Computed values

## monoclinic Al2 La2 Si3 (C2/m), temperature: 1200
PET-MAD results
thermal expansion anisotropy (α_max − α_min along the cell axes) from 300 K to 1200 K in MD with a universal potential: 3.3 ×10⁻⁶ K⁻¹

## hexagonal P4 Ru6 Sc1 (P-6m2)
r2SCAN, from the Fermi surface results
mean intraband plasma frequency: 3.06 eV

## orthorhombic Be1 Cl1 H1 (Immm)
HSE06 with spin-orbit coupling results
calculated band gap: 5.92 eV

## Li2PdIn (F-43m), wavelength: 532, thickness: 10
PBEsol, from the optical spectrum results
plasma frequency of the conduction electrons: 7.22 eV

## cubic As1 Pa1 (Fm-3m)
DFT (r2SCAN) results
cell volume per atom: 24.1 Å^3/atom

## monoclinic C1 Ta1 Ti3 (C2/m)
the Boltzmann equation for a metal (on r2SCAN's electron-phonon coupling, with PBEsol's spin-orbit correction) results
r2SCAN electron mean free path at 300 K, including any spin-orbit correction: 1.2 nm
phonon contribution to the electrical resistivity at 300 K at the r2SCAN level, with any spin-orbit coupling (SOC) correction included: 167.92 μΩ cm
line resistivity at 8 nm linewidth and 300 K (square cross-section, r2SCAN with any spin-orbit coupling correction): 164.0 μΩ cm
Drude scattering time τ at 300 K: 5.65 fs
maximum-to-minimum directional resistivity ratio from r2SCAN with any spin-orbit coupling correction: 1.57
r2SCAN electron-phonon resistivity at 300 K in the lowest-resistivity direction, including any SOC correction: 140.61 μΩ cm

## orthorhombic As1 Br2 Na5 Se4 (Amm2)
DFT (r2SCAN) results
calculated Kane energy at the minimum direct band gap: 0.00 eV

## Pd8InBi2 (Immm)
the Boltzmann equation for a metal (r2SCAN, scaled by Ziman's formula, with PBEsol's spin-orbit correction) results
electrical resistivity due to phonon scattering at 77 K in the Ziman approximation, using r2SCAN with any correction for spin-orbit interaction: 4.01 μΩ cm

## triclinic Br4 Na1 Nd1 (P-1), (101) slab
DFT (r2SCAN) results
surface energy σ: 0.21 J/m2

## Cs2MnCl4 (I4/mmm)
r2SCAN+U+rVV10 results
E_form: -2.07 eV/atom
observed: Cs2MnCl4 (phase not stated): formation enthalpy -333.8 kcal/mol (298 K, solution calorimetry)

## tetragonal Ag1 Al1 Se4 Si1 (I-4)
r2SCAN+rVV10 results
bulk modulus B_0: 39 GPa

## hexagonal Co3 Mo1 (P-6m2)
Meep, on r2SCAN results
image contrast of the mask's dense lines: 92.1 %
two-pitch best-focus delta of the mask: 11.8 nm